Calculated properties

[r2SCAN+SOC] TaWGe (space group P-62m, #189) (remark: doubtful: it includes the strain energy of another functional's geometry): enthalpy of formation = -0.15 eV atom⁻¹